With r2SCAN+rVV10, we obtain for the etch step (*O)SiF3 + HCl(g) + NH3(g) → *OH + NH3(g) + SiClF3(g) (HCl breaking the last Si-O back bond, with NH3 as the proton's relay; once the site has reacted with 2 HF) on amorphous SiO₂ with a surface OH density of 4.1 nm⁻² (at the silicon atom originally bound to fluorine at 1.56, 1.57 and 1.57 Å and to oxygen at 1.60 Å, with the 1.60 Å bond being cleaved, 1.45 nm² slab model) (remark: a proton is already shared or passed in the adsorbed state; one patch of a glass that a learned potential made; one site of one small amorphous model; the saddle covers only a later part of the step; the surface is metastable, as it has a lower form) a zero-point energy correction to the barrier relative to the adsorbed reactant of -0.08 eV.